DFT results

Task: estimate the r2SCAN+U+rVV10 shifted to the HSE06 gap result for VRb2IBr5 (Imm2, no. 44).
Answer: index of refraction along a at a wavelength of 589 nm 2.88, real part of the refractive index for E ∥ b at 589 nm 2.22 and real part of the refractive index for E ∥ c at 589 nm 2.35